Crystal & Case & Functional & Remark & lg(r$_{net}$ / s⁻¹) per site, competing pathways excluded, T = 150 °C & lg(r$_{net}$ / s⁻¹) per site, competing pathways excluded, T = 250 °C & lg(r$_{net}$ / s⁻¹) per site, competing pathways excluded, T = 350 °C \\
\hline
amorphous HfO$_{2}$ with 6.7 OH/nm² & reaction [C6H6N]* + GaMe3 → Me* + [C6H6N]GaMe2 (GaMe3 = trimethylgallium) at a full inhibitor layer of aniline (bound by aniline + OH* → C6H6N* + H2O; 4.2 per nm²), 1.19 nm² slab cell, gas phase at 10 Pa & transition-state theory on HSE06-D3(BJ)//r²SCAN+rVV10 & not checked against measurements; from a constrained structure, not a true saddle; one patch of a glass that a learned potential made; with estimated vibrations & -18.8 & -16.0 & -14.1 \\